Simulation summary

1. the transition state of the gas-phase reaction Si(CH3)2(N(CH3)2)2 + SiH3OH → Si(CH3)2(OSiH3)(N(CH3)2) + HN(CH3)2, singlet path; second reactant: a molecular model of a lone silanol, in its smallest model; surface modeled: silica: ωB97X-D3(BJ) r(H–N) for the bond being formed 1.07 Å, Mayer bond order (MBO) of the H–N bond being formed 0.79
2. transition state of the gas-phase reaction Si(CH3)2(N(CH3)2)2 + SiH3NHSiH3 → Si(CH3)2(N(CH3)2)(N(SiH3)2) + HN(CH3)2, singlet path; second reactant: a molecular model of an imide bridge; surface modeled: silicon nitride: ωB97X-D3(BJ) r(H–N) for the bond being formed 1.03 Å, Mayer bond order (MBO) of the H–N bond being formed 0.89
3. transition state of the gas-phase silylation Ti(N(CH3)2)4 + SiH4 → Ti(N(CH3)2)3(SiH3) + HN(CH3)2, singlet PES: ωB97X-D3(BJ) r(H–N) for the bond being formed 1.10 Å, Mayer bond order (MBO) of the H–N bond being formed 0.66
4. transition state of the gas-phase reaction Si(CH3)2(N(CH3)2)2 + Si(NH2)(OSiH3)3 → Si(CH3)2(N(CH3)2)(NHSi(OSiH3)3) + HN(CH3)2, singlet path; second reactant: a molecular model of an amino group on oxide; surface modeled: silicon oxynitride: ωB97X-D3(BJ) r(H–N) for the bond being formed 1.05 Å, Mayer bond order (MBO) of the H–N bond being formed 0.83
5. TS(SiH3N(CH3)2 + SiH2Cl2 → SiH3SiHCl2 + HN(CH3)2, gas-phase silylation), singlet PES: ωB97X-D3(BJ) r(H–N) for the bond being formed 1.06 Å, Mayer bond order (MBO) of the H–N bond being formed 0.77
6. reactant complex of the gas-phase reaction HN(CH3)2 + Si(O)(OSiH3)2 → Si(OH)(OSiH3)2(N(CH3)2), singlet; second reactant: a molecular model of a silanone, which is an Si=O; surface modeled: silica: ωB97X-D3(BJ) r_H–N (bond cleaved in the reaction) 1.02 Å, MBO(H–N) for the bond broken during the reaction 0.93, d(H–O) for the bond formed by the reaction 2.91 Å, H-O Mayer bond order (bond formed by the reaction) 0.00, d(Si–N) for the bond formed by the reaction 1.91 Å, Si-N Mayer bond order (bond formed by the reaction) 0.70
7. the gas-phase addition WOF4 + N2H4 → W(NH2NH)(OH)F4: ωB97X-D3(BJ) r_H–N (broken bond, product geometry) 2.14 Å, Mayer bond order of the broken H-N bond in the product 0.00, r_W–N (new bond, product geometry) 1.98 Å, BO_Mayer(W–N) of the new bond in the product 1.19, r_H–O (new bond, product geometry) 1.01 Å, BO_Mayer(H–O) of the new bond in the product 0.83
8. gas-phase reaction HN(CH3)2 + cyclo[OSiH2OSiH2OSiH2] → CH3N(CH3)SiH2OSiH2OSiH2OH, second reactant: a molecular model of a siloxane ring of three Si; surface modeled: silica: ωB97X-D3(BJ) r_H–N (broken bond, product geometry) 1.84 Å, Mayer bond order of the broken H-N bond in the product 0.07, r_H–O (new bond, product geometry) 0.99 Å, BO_Mayer(H–O) of the new bond in the product 0.88, r_Si–N (new bond, product geometry) 1.74 Å, BO_Mayer(Si–N) of the new bond in the product 1.02
9. gas-phase reaction Mo(CO)5 + Si(NH2)(OSiH3)3 → MoH(NHSi(OSiH3)3)(CO)5, second reactant: a molecular model of an amino group on oxide; surface modeled: silicon oxynitride: ωB97X-D3(BJ) (remark: the product's new H bridges the metal and a ligand's carbon) r_H–N (broken bond, product geometry) 2.63 Å, Mayer bond order of the broken H-N bond in the product 0.04, r_Mo–H (new bond, product geometry) 1.79 Å, BO_Mayer(Mo–H) of the new bond in the product 0.52, r_Mo–N (new bond, product geometry) 2.12 Å, BO_Mayer(Mo–N) of the new bond in the product 0.66
10. the gas-phase reaction WCl5 + cyclo[NHSiH2NHSiH2] → W(cyclo[NSiH2NHSiH2])Cl4 + HCl, second reactant: a molecular model of a silazane ring of two Si; surface modeled: silicon nitride: ωB97X-D3(BJ) (remark: a structure keeps a stray imaginary mode) separation between the H and N atoms of the second reactant's reacting bond 1.00 Å, H-N Mayer BO (reacting bond, reactant 2) 0.96
11. reactant complex (RC) for the addition reaction MoOF4 + N2H4 → Mo(NH2NH)(OH)F4 in the gas phase, spin multiplicity 1: ωB97X-D3(BJ) r_H–N (bond cleaved in the reaction) 1.02 Å, MBO(H–N) for the bond broken during the reaction 0.98, d(Mo–N) for the bond formed by the reaction 2.24 Å, Mo-N Mayer bond order (bond formed by the reaction) 0.63, d(H–O) for the bond formed by the reaction 2.47 Å, H-O Mayer bond order (bond formed by the reaction) 0.00
12. gas-phase reaction C6H5NH2 + cyclo[NHSiH2NHSiH2] → C6H5NHSiH2NHSiH2NH2, second reactant: a molecular model of a silazane ring of two Si; surface modeled: silicon nitride: ωB97X-D3(BJ) r_H–N (broken bond, product geometry) 3.79 Å, Mayer bond order of the broken H-N bond in the product 0.00, r_H–N (new bond, product geometry) 1.01 Å, BO_Mayer(H–N) of the new bond in the product 0.94, r_Si–N (new bond, product geometry) 1.74 Å, BO_Mayer(Si–N) of the new bond in the product 1.09
13. gas-phase reaction Hf(N(CH3)2)4 + Si(OH)(NH2)3 → Hf(OSi(NH2)3)(N(CH3)2)3 + HN(CH3)2, second reactant: a molecular model of a silanol on nitride; surface modeled: silicon nitride: ωB97X-D3(BJ) new H–N bond length in the second product 1.01 Å, Mayer bond order (MBO) of the newly formed H–N bond in the second product 0.98
14. TS(SiH3N(CH3)2 + SiH4 → Si2H6 + HN(CH3)2, gas-phase silylation), singlet PES: ωB97X-D3(BJ) r(H–N) for the bond being formed 1.11 Å, Mayer bond order (MBO) of the H–N bond being formed 0.65
15. addition reaction VOCl3 + NH3 → V(NH2)(OH)Cl3 in the gas phase: ωB97X-D3(BJ) r_H–N (broken bond, product geometry) 3.20 Å, Mayer bond order of the broken H-N bond in the product 0.00, r_V–N (new bond, product geometry) 1.78 Å, BO_Mayer(V–N) of the new bond in the product 1.43, r_H–O (new bond, product geometry) 0.97 Å, BO_Mayer(H–O) of the new bond in the product 0.91
16. transition state of the gas-phase reaction Hf(N(CH3)2)3Cp + cyclo[NHSiH2NHSiH2] → Hf(cyclo[NSiH2NHSiH2])(N(CH3)2)2Cp + HN(CH3)2, singlet path; second reactant: a molecular model of a silazane ring of two Si; surface modeled: silicon nitride: ωB97X-D3(BJ) r(H–N) for the bond being formed 1.41 Å, Mayer bond order (MBO) of the H–N bond being formed 0.30